First-principles data

[DFT-r2SCAN] Al2 F7 Rb1 [P2/m, monoclinic]: average Bader volume of Rb = 27.1 Å3, average Bader volume of Al = 3.0 Å3, average Bader volume of F = 14.8 Å3
[DFT-r2SCAN] SrPdAl5 [P4/mmm]: average Bader volume of Sr = 16.8 Å3, average Bader volume of Pd = 34.8 Å3, average Bader volume of Al = 17.0 Å3
[r2SCAN+rVV10] Ac1 Cl8 K1 Sn2 [P-1, triclinic]: average Bader volume of K = 21.5 Å3, average Bader volume of Ac = 25.1 Å3, average Bader volume of Sn = 26.0 Å3, average Bader volume of Cl = 34.4 Å3
[r2SCAN+rVV10] Ca1 Sb2 Sn2 [Cmcm, orthorhombic]: average Bader volume of Ca = 14.8 Å3, average Bader volume of Sn = 27.6 Å3, average Bader volume of Sb = 35.1 Å3
[DFT-r2SCAN] Ge1 Ir1 La1 [I4₁md, tetragonal]: average Bader volume of La = 21.7 Å3, average Bader volume of Ir = 26.7 Å3, average Bader volume of Ge = 19.7 Å3
[DFT-r2SCAN] ordered Hf₀.₇₅Ti₀.₂₅P [P3m1, trigonal]: average Bader volume of Hf = 13.1 Å3, average Bader volume of Ti = 9.9 Å3, average Bader volume of P = 22.4 Å3
[DFT-r2SCAN] Al3 Au2 Ba3 [Cmcm, orthorhombic]: average Bader volume of Ba = 30.4 Å3, average Bader volume of Au = 37.6 Å3, average Bader volume of Al = 23.6 Å3
[DFT-r2SCAN] Ir1 Na1 Nd2 O6 [P2₁/c, monoclinic]: average Bader volume of Na = 6.9 Å3, average Bader volume of Nd = 16.4 Å3, average Bader volume of Ir = 11.1 Å3, average Bader volume of O = 13.1 Å3
[DFT-r2SCAN] Am1 Ca1 Mg1 Nb1 O6 [Pc, monoclinic]: average Bader volume of Ca = 11.6 Å3, average Bader volume of Mg = 4.5 Å3, average Bader volume of Am = 16.9 Å3, average Bader volume of Nb = 8.7 Å3, average Bader volume of O = 13.2 Å3
[DFT-r2SCAN] Ga1 Li2 [Cmcm, orthorhombic]: average Bader volume of Li = 3.8 Å3, average Bader volume of Ga = 38.1 Å3
[DFT-r2SCAN] Ge1 Ni9 Sn2 [P4/mmm, tetragonal]: average Bader volume of Ni = 11.4 Å3, average Bader volume of Sn = 14.6 Å3, average Bader volume of Ge = 12.6 Å3
[DFT-r2SCAN] Hf4 N3 Si1 [P6₃/mmc, hexagonal]: average Bader volume of Hf = 12.1 Å3, average Bader volume of Si = 21.1 Å3, average Bader volume of N = 12.0 Å3
[DFT-r2SCAN] Ge2 Pd1 Rh1 [Pmc2₁, orthorhombic]: average Bader volume of Rh = 16.6 Å3, average Bader volume of Pd = 17.0 Å3, average Bader volume of Ge = 14.4 Å3
[r2SCAN+rVV10] hexagonal antiperovskite Ba₃SbN: average Bader volume of Ba = 29.0 Å3, average Bader volume of Sb = 58.3 Å3, average Bader volume of N = 17.4 Å3
[DFT-r2SCAN] Fe2 Mn10 Y1 [C222₁, orthorhombic]: average Bader volume of Y = 15.5 Å3, average Bader volume of Mn = 15.0 Å3, average Bader volume of Fe = 15.3 Å3
[DFT-r2SCAN] La2 Pd1 Pt1 Si4 [Amm2, orthorhombic]: average Bader volume of La = 21.3 Å3, average Bader volume of Pd = 20.5 Å3, average Bader volume of Pt = 24.2 Å3, average Bader volume of Si = 17.6 Å3